## Ag3SbS4 (R3c), ion: Ag, by: vacancy, directions: 1
a learned potential (on structures that it relaxed and DFT didn't) results
migration barrier for Ag by vacancies, by a learned potential: 0.38 eV